Formula & Symmetry & Method & Density [g/cm³] & Energy above competing phases [meV/atom] & Cohesive energy [eV/atom] & States at Fermi level [per eV per atom] \\
\hline
ThFeCo4Si3 & P4/mmm & r2SCAN & 8.32 & 1 & 5.43 & 0.36 \\